formula & symmetry & system & functional & Bader charge of Sn [e] & shortest Sn-Cu distance [Å] \\
\hline
Cu & Fm-3m & cleavage through a sheet of Sn on Cu sites in the (111) plane, 6.03 Sn per nm² or 1 per 3 primitive cells of the plane, neutral cell, cut between atomic planes 2.06 Å apart, with Sn in the crystal before cleaving & r²SCAN & 0.37 & 2.527 \\